{"compound": "Li₂Nb₂Se₃S", "space_group": "P3m1, No. 156", "method": "MACE-MPA-0 (machine-learned potential)", "shear modulus (Hill average) [GPa]": 46.16, "Young's modulus (Hill average) [GPa]": 113.1, "elastic constant C11 [GPa]": 166.1, "elastic constant C12 [GPa]": 51.39, "elastic constant C13 [GPa]": 29.36, "elastic constant C33 [GPa]": 95.05}
{"compound": "CaPd₄Ga₆", "space_group": "P6̄m2, No. 187", "method": "PET-OMat-S (machine-learned potential)", "shear modulus (Hill average) [GPa]": 16.74, "Young's modulus (Hill average) [GPa]": 47.38, "elastic constant C11 [GPa]": 110.3, "elastic constant C12 [GPa]": 84.96, "elastic constant C13 [GPa]": 87.25, "elastic constant C33 [GPa]": 102.9}